Calculated properties

compound  space group  system  measured  functional  remark  result
CaHfN2  R-3m  -  -  SOGGA  -  mean density of states in a window of roughly ±0.2 eV centred on E_F 0.507 states/eV per atom; mean Fermi velocity ⟨v_F⟩ 3.178 10⁵ m/s
In3B2As4Sb  R3m  lattice parameters set to Ga3B2As4Sb values  -  EV93  -  mean density of states in a window of roughly ±0.2 eV centred on E_F 0.087 states/eV per atom
Ta2V2CN3  Pmm2  -  -  OFR2  doubtful: the average over energy may be far from the value at the Fermi level itself, and can even change the other way  mean density of states in a window of roughly ±0.2 eV centred on E_F 0.454 states/eV per atom
MgHgS2  Pmmn  -  -  MS-B86bl  -  mean density of states in a window of roughly ±0.2 eV centred on E_F 0.088 states/eV per atom
Pt7Ni  Fm-3m  -  -  r2SCAN+SOC  doubtful  mean density of states in a window of roughly ±0.2 eV centred on E_F 1.422 states/eV per atom
Cu3Au-type Ni3Mn  -  -  ordered moment 3.15 μB (for Mn, atomically ordered alloy, approximate value)  WC  -  mean density of states in a window of roughly ±0.2 eV centred on E_F 1.129 states/eV per atom; spin polarization near the Fermi level 11.57 %; maximum spin magnetic moment on a single atom 3.083 μ_B
Ti4BN3  Pm-3m  -  -  OFR2  -  mean density of states in a window of roughly ±0.2 eV centred on E_F 0.357 states/eV per atom
La2GaTe  R-3m  -  -  HISS  -  mean density of states in a window of roughly ±0.2 eV centred on E_F 0.434 states/eV per atom; mean Fermi velocity ⟨v_F⟩ 5.186 10⁵ m/s
HfSeTe  P3m1  pressurized to 4.5 GPa  -  LDA  -  mean density of states in a window of roughly ±0.2 eV centred on E_F 0.254 states/eV per atom; mean Fermi velocity ⟨v_F⟩ 4.268 10⁵ m/s
Ca2Ir  Fm-3m  -  -  HSE06  -  mean density of states in a window of roughly ±0.2 eV centred on E_F 0.670 states/eV per atom; mean Fermi velocity ⟨v_F⟩ 4.820 10⁵ m/s
TaO  P4/nmm  -  -  PBEsol  -  mean density of states in a window of roughly ±0.2 eV centred on E_F 0.598 states/eV per atom; mean Fermi velocity ⟨v_F⟩ 4.298 10⁵ m/s
D019 Fe3Sn  -  -  ordered moment 2.27 μB (D0_19, for Fe, 77 K)  PBEsol+SOC  -  mean density of states in a window of roughly ±0.2 eV centred on E_F 0.649 states/eV per atom; maximum spin magnetic moment on a single atom 2.360 μ_B; magnitude of the largest atomic orbital magnetic moment 0.068 μ_B